DFT results

PBEsol predicts that tetragonal SrHfO3 (remark: doubtful: it includes the strain energy of another functional's geometry) has a formation energy of -3.60 eV per atom. In the lab, SrHfO3 (monoclinic) shows a formation enthalpy of -1827 kJ/mol.